Simulation summary

dissociation step *CH₂CCHCH → *C₂H₂ + *CH₂C on the (111) facet of Ir
functional: r²SCAN+rVV10//rev-vdW-DF2
remark: not checked against measurements
reaction energy with each species adsorbed separately: -0.31 eV

amorphous Al2O3 with 7.2 OH per nm², reaction HfCp2Cl2 → Hf(C5H5)2Cl* + Cl* (HfCp2Cl2 = dichlorobis(cyclopentadienyl)hafnium), 1.11 nm² cell
functional: HSE06-D3(BJ)//r²SCAN+rVV10
remark: not checked against measurements; one patch of a glass that a learned potential made; the product isn't quite the equation's; the slab has a lower form
reaction energy to the adsorbed products, relative to the separated reactants: -1.64 eV